{"formula": "Si0.5Ge0.5(100)(2×1) with one H at each end of every dimer, after taking up 0.8 × 10¹⁴ HCl/cm²", "case": "recoil ejection of SiH2 from the surface, surface-normal impulse toward the vacuum on all of SiH2, linked to the slab by 2 Si–Si bonds, its Si located 1.84 Å below the uppermost atom, 1.22 nm² cell at 0 K", "xc": "HSE06 on r2SCAN geometries", "remark": "not checked against measurements", "unrelaxed removal energy of neutral SiH2 (all atoms fixed) [eV]": 5.09}
{"formula": "initially clean Si(100)-p(2×2) (asymmetric dimers) with 6.8 Br/nm² added", "case": "recoil ejection of Br from the surface, 1.18 nm² slab at 0 K, outermost Br launched along the outward normal, 1 bond to substrate Si", "xc": "RPBE on r2SCAN geometries", "remark": "the same calculation in r2SCAN missed its lab check on differences between elements' cohesive energies", "rigid dissociation energy for loss of neutral Br (no atoms relaxed) [eV]": 3.10}
{"formula": "Cu(100), with half a layer of Cl in fourfold hollows (c(2×2))", "case": "recoil ejection of Cl from the surface, Cl knocked outward at 0° to the surface normal, no atom higher, 4 Cl-Cu bonds to the substrate, 1.01 nm² supercell at 0 K", "xc": "DFT-r2SCAN", "remark": "this method missed its lab check on differences between elements' cohesive energies", "rigid dissociation energy for loss of neutral Cl (no atoms relaxed) [eV]": 3.43}
{"formula": "Cl-covered α-cristobalite SiO2(101) (4.9 Cl atoms/nm²)", "case": "recoil ejection of O from the surface, momentum imparted along the outward normal to O lying 1.87 Å below the uppermost atom and held to the surface by 2 O-Si bonds, 1.63 nm² surface cell at 0 K", "xc": "PBEsol on r2SCAN geometries", "remark": "not checked against measurements", "rigid dissociation energy for loss of neutral O (no atoms relaxed) [eV]": 9.56}
{"formula": "bare MgO(100)", "case": "recoil ejection of Mg from the surface, kick along the outward normal to the Mg atom, which has 5 Mg-O bonds to the surface and lies 0.04 Å below the highest atom, 1.41 nm² cell at 0 K", "xc": "PBEsol on r2SCAN geometries", "remark": "not checked against measurements", "rigid dissociation energy for loss of neutral Mg (no atoms relaxed) [eV]": 10.57}
{"formula": "chlorinated monoclinic HfO2(-111), with 2.3 terminal Cl and 6.9 bridging Cl per nm²", "case": "recoil ejection of Cl from the surface, kick 25° from the outward normal at a random open azimuth to the Cl atom, which has 1 Cl-Hf bond to the surface and is outermost, 1.31 nm² cell at 0 K", "xc": "RPBE on r2SCAN geometries", "remark": "not checked against measurements", "rigid dissociation energy for loss of neutral Cl (no atoms relaxed) [eV]": 4.73}
{"formula": "β-Si3N4(0001) with 6.0 NH2 and 6.0 NH per nm², then modified (NH2 replaced by Cl: 0.7 per nm²)", "case": "recoil ejection of Cl from the surface, outward normal impulse on the chlorine atom, bound to 1 surface silicon atom and recessed 0.48 Å from the highest atom, 1.50 nm² simulation cell at 0 K", "xc": "RPBE on r2SCAN geometries", "remark": "not checked against measurements", "rigid dissociation energy for loss of neutral Cl (no atoms relaxed) [eV]": 4.55}
{"formula": "bare Ge(111), with adatoms and rest atoms (2×2)", "case": "recoil ejection of Ge from the surface, kick along the outward normal to the Ge atom, which has 3 Ge-Ge bonds to the surface and lies 0.73 Å below the highest atom, 1.66 nm² cell at 0 K", "xc": "HSE06 on r2SCAN geometries", "remark": "the same calculation in r2SCAN missed its lab check on differences between elements' cohesive energies", "rigid dissociation energy for loss of neutral Ge (no atoms relaxed) [eV]": 5.46}
{"formula": "bare Mo(211) slab", "case": "recoil ejection of Mo from the surface, kick along the outward normal to the Mo atom, which has 8 Mo-Mo bonds to the surface and is outermost, 0.97 nm² cell at 0 K", "xc": "PBEsol on r2SCAN geometries", "remark": "the same calculation in r2SCAN missed its lab check on differences between elements' cohesive energies", "rigid dissociation energy for loss of neutral Mo (no atoms relaxed) [eV]": 8.38}
{"formula": "amorphous Si2N2O with 1.7 NH2, 3.4 OH and 3.4 NH per nm²", "case": "recoil ejection of OH from the surface, COM kick to OH along the outward normal, 1 O-Si bond to slab, group's O at depth 1.02 Å from topmost atom, A_cell = 1.18 nm², T = 0 K", "xc": "PBEsol on r2SCAN geometries", "remark": "not checked against measurements; a learned potential made the glass", "unrelaxed removal energy of neutral OH (all atoms fixed) [eV]": 6.33}
{"formula": "rearranged form of fluorinated β-Ga2O3(010), with terminal F and bridging F", "case": "recoil ejection of F from the surface, 1.37 nm² slab at 0 K, outermost F launched along the outward normal, 1 bond to substrate Ga", "xc": "RPBE on r2SCAN geometries", "remark": "not checked against measurements", "rigid dissociation energy for loss of neutral F (no atoms relaxed) [eV]": 4.95}
{"formula": "initially bare TiN(100), then modified (N replaced by 3 F: 5.6 per nm²)", "case": "recoil ejection of F from the surface, outward normal impulse on the fluorine atom, bound to 1 surface titanium atom and recessed 0.02 Å from the highest atom, 0.71 nm² simulation cell at 0 K", "xc": "RPBE on r2SCAN geometries", "remark": "not checked against measurements", "rigid dissociation energy for loss of neutral F (no atoms relaxed) [eV]": 5.95}
{"formula": "bare TiC(100)", "case": "recoil ejection of C from the surface, kick along the outward normal to the C atom, which has 5 C-Ti bonds to the surface and is outermost, 0.75 nm² cell at 0 K", "xc": "PBEsol on r2SCAN geometries", "remark": "not checked against measurements", "rigid dissociation energy for loss of neutral C (no atoms relaxed) [eV]": 9.55}
{"formula": "fluorinated m-ZrO2(-111) (18.0 F/nm²)", "case": "recoil ejection of O from the surface, momentum imparted along the outward normal to O lying 1.89 Å below the uppermost atom and held to the surface by 3 O-Zr bonds, 1.33 nm² surface cell at 0 K", "xc": "DFT-r2SCAN", "remark": "not checked against measurements", "rigid dissociation energy for loss of neutral O (no atoms relaxed) [eV]": 9.50}
{"formula": "adsorbate-free ZrN(100)", "case": "recoil ejection of N from the surface, N knocked outward at 0° to the surface normal, no atom higher, 5 N-Zr bonds to the substrate, 0.84 nm² supercell at 0 K", "xc": "RPBE on r2SCAN geometries", "remark": "not checked against measurements", "rigid dissociation energy for loss of neutral N (no atoms relaxed) [eV]": 7.99}
{"formula": "initially clean Ru(0001) surface with Cl at a coverage of 4.0 × 10¹⁴ cm⁻²", "case": "recoil ejection of Cl from the surface, Cl knocked outward at 0° to the surface normal, no atom higher, 3 Cl-Ru bonds to the substrate, 0.76 nm² supercell at 0 K", "xc": "DFT-r2SCAN", "remark": "this method missed its lab check on differences between elements' cohesive energies", "rigid dissociation energy for loss of neutral Cl (no atoms relaxed) [eV]": 3.91}